DFT results

* orthorhombic Pd2GeAs (Pmc21): r²SCAN bulk modulus B0 124 GPa
* monoclinic Fe2Mo2O7(SeO3)2·H2O (C2/c): r2SCAN+U DOS effective mass md* of the conduction band 12 m0, conduction band effective density of states Nc at 300 K 1e+21 per cm³, energy separation to the next conduction band of the same spin 0.00 eV, effective mass of a hole (m*h) 14 m0, DOS effective mass m*_DOS (holes) 12 m0, Nv at 300 K 1.1e+21 per cm³
* cubic Y12MgFe6 (Im-3): r2SCAN + spin-orbit coupling μ₀M_spin 0.20 T
* orthorhombic CaAlF5 (P212121): HSE theoretical Eg^dir 9.85 eV, theoretical fundamental gap including spin–orbit effects 9.85 eV
* tetragonal Ti2Ni2GaBi (I-42d): r²SCAN pressure derivative of the band gap 4.6 meV/GPa, theoretical V(dE_g/dV) -0.60 eV, theoretical direct-gap volume deformation potential aV -0.60 eV, K 131 GPa
* monoclinic Cs3US4 (P2/c): r2SCAN+rVV10 average volume per atom 35 A^3/atom
* YNi3Ga2 (P6/mmm): r²SCAN plasma frequency 3.98 eV, root-mean-square Fermi velocity 4.32 ×10⁵ m/s, product of resistivity and mean free path 15.2 ×10⁻¹⁶ Ω m², minimum unscreened plasma frequency 2.11 eV, plasma frequency along the direction where it is highest 6.21 eV, product of bulk resistivity and mean free path (ρ0λ) along the optimal axis 6.67 ×10⁻¹⁶ Ω m²
* triclinic V(SO4)2 (P1): r2SCAN+U 3d orbital population per V atom (occupied states) 2.9, V 3d-band center vs. VBM (occupied states) -3.71 eV, 3p orbital population per S atom (occupied states) 1.2, S 3p-band center vs. VBM (occupied states) -6.91 eV, 2p orbital population per O atom (occupied states) 4.8, O 2p-band center vs. VBM (occupied states) -3.79 eV
* orthorhombic BaNiTiS3 (Cmcm): r²SCAN average volume per atom 19 A^3/atom
* monoclinic La2AlGe2 (C2/c): r²SCAN distance between the nearest aluminum and germanium atoms 2.67 Å, distance between the nearest lanthanum and germanium atoms 3.20 Å
* triclinic NiV2(PO4)3 (P-1): r2SCAN+U pressure derivative of the band gap -15.8 meV/GPa, theoretical V(dE_g/dV) 2.36 eV, theoretical direct-gap volume deformation potential aV 2.36 eV, normalized volume derivative of the magnetic moment, (V/M)(dM/dV) 0.10, K 149 GPa
* orthorhombic Fe2IrCu (Cmmm): r²SCAN plasma frequency 4.11 eV, root-mean-square Fermi velocity 4.12 ×10⁵ m/s, product of resistivity and mean free path 12.9 ×10⁻¹⁶ Ω m², minimum unscreened plasma frequency 2.20 eV, plasma frequency along the direction where it is highest 4.89 eV, product of bulk resistivity and mean free path (ρ0λ) along the optimal axis 9.44 ×10⁻¹⁶ Ω m²